Y4SiSe3 in Pm-3m; r2SCAN meta-GGA; plasma energy 4.34 eV; root-mean-square Fermi velocity 7.48 ×10⁵ m/s; ρ·λ 19.9 ×10⁻¹⁶ Ω m²